formula  space group  system  theory  remark  result
RbAg3Te2  C2/m, no. 12  -  r2SCAN+D4  -  calculated band gap 1.83 eV
NbNi2Al5  C2/m, no. 12  -  optB86b-vdW  -  density of states within about 0.4 eV of the Fermi level 0.321 states/eV per atom
LaAuSTe  R-3m, no. 166  two-dimensional crystal, 1-layer  HSE06+D3(BJ)  doubtful  calculated band gap 0.48 eV
Ta5Pd  P4/mmm, no. 123  neutral H_i, periodic cell with 24 atoms  DFT-r2SCAN  -  largest shift of a host atom 0.150 Å